{"compound": "GaSc₂AlO₆", "space_group": "No. 146", "method": "PBEsol", "energy of mixing from GaAl3O6 and GaSc3O6 in the R3 structure [meV/atom]": 16.24}